First-principles data

| Formula | Space group | Method | Compression modulus [GPa] |
|---|---|---|---|
| ScSb3Se4TeS | Pm | rVV10 | 35 |
| Y2CoGe3 | Cm | PET-OMat-S (machine-learned potential) | 85 |
| Li2MgSiSe4 | I-42m, no. 121 | DFT-PBEsol | 38 |
| In-La-Zn-Al compound InLa2Zn3Al4 | P-4m2, no. 115 | DFT-PBEsol | 77 |
| W-Ru-Ni compound WRuNi2 | I-4m2, no. 119 | HISS | 315 |
| Zr6ScGa2N3 (zirconium scandium gallium nitride) | C2/m, no. 12 | MACE-MPA-0 (machine-learned potential) | 112 |
| Ca-Pt-Ga compound CaPtGa | P63/mmc, no. 194 | DFT-PBEsol | 71 |
| Pt-Pd-Co-Ni compound PtPdCoNi3 | R3m, no. 160 | DFT-PBEsol | 229 |